Calculated properties

At the r²SCAN level, the phosphorus-vacancy pair (P(Si)–Vac(O)) in zircon-type hafnium silicate (q = -3) (remark: such values missed their lab check, which had only other elements; the frozen core may make Hf's shifts 10 to 20% too large) shows an initial-state Hf 4f binding-energy shift from the perfect crystal (one atom 2.6 Å from the defect's centre) of -1.76 eV, an initial-state Hf 4f binding-energy shift from the perfect crystal (one atom 3.0 Å from the defect's centre) of -1.62 eV, an initial-state Hf 4f binding-energy shift from the perfect crystal (one atom 3.1 Å from the defect's centre) of -1.23 eV, an initial-state Hf 4f binding-energy shift from the perfect crystal (one atom 3.9 Å from the defect's centre) of -1.40 eV and an initial-state Hf 4f binding-energy shift from the perfect crystal (one atom 4.0 Å from the defect's centre) of -1.63 eV.